Simulation summary

## an interstitial N2 molecule in amorphous Ga-Zn oxide (Ga:Zn = 2:1), Fermi level at the conduction band minimum, against N2 gas
HSE06 (relaxed in HSE06) results
remark: a learned potential made the glass; not checked against measurements; without dispersion
standard deviation of the defect formation energy over void-adjacent sites (q = 0): 0.36 eV

## bixbyite yttrium oxide, Bi_{Y} defect, charge +1, spin 1/2, on the Y site with 6 O at a mean 2.28 Å, about S6 symmetry, nucleus: Bi with 6 O at 2.25 to 2.26 Å, part of the defect and with the most spin
DD-PBE0 on HSE06 geometries results
remark: this charge is never the stable one; the isotropic part lacks core polarization
Fermi contact hyperfine coupling of ²⁰⁹Bi: 27027 MHz
anisotropic ²⁰⁹Bi hyperfine constant b (A∥ = a + 2b): 3.03 MHz

## initially bare Mo(110), then modified (added Cl: 7.2 per nm²), recoil ejection of MoCl2 from the surface, kick along the outward normal to the group MoCl2 as a whole with ligands that it shared with its neighbours, which has 10 Mo-Mo and 4 Cl-Mo bonds to the surface and whose Mo lies 1.90 Å below the highest atom, 0.84 nm² cell at 0 K, one trajectory after a recoil of 9.827 eV
r2SCAN molecular dynamics results
net rise of the MoCl2 over the first 190.78 fs: 3.50 Å
net rise of the MoCl2 over the first 257.76 fs: 4.03 Å

## bare W(110) slab, one impact of a neutral 50 eV Ar atom, 75° off-normal incidence, aimed along a line 1.79 Å from one top-layer W atom and 1.24 Å from another, substrate temperature 0 K, at the instant of maximum force on the projectile
r2SCAN molecular dynamics results
remark: one trajectory, not a mean
force on the bombarding species: 11.2 eV/Å
separation between the projectile and its nearest W neighbour: 2.04 Å
projectile depth below the topmost host atom (negative if above): -1.96 Å
projectile kinetic energy: 46.72 eV